Computed values

Task: estimate the DFT-r2SCAN result for the (110) face of B2 CoTi in Pm-3m (6.3 Å film) (remark: doubtful: it includes the strain energy of another functional's geometry).
Answer: specific surface energy 2.28 J m⁻²